First-principles data

## orthorhombic BiPdO$_3$ (Cmcm)
r2SCAN+rVV10 results
magnetic moment per atom: 0.00 μ_B/atom

## tetragonal cesium lead bromide (P4/mbm)
HSE06 results
calculated smallest direct gap: 2.38 eV

## tetragonal Cu$_4$TiS$_4$ (I-42m)
HSEsol results
calculated smallest direct gap: 2.76 eV
calculated density: 4.68 g/cm3
signed distance to the hull of all other phases (positive above): -62 meV per atom

## cubic copper disulfide (Pa-3)
PBE results
magnetic moment per atom: 0.00 μ_B/atom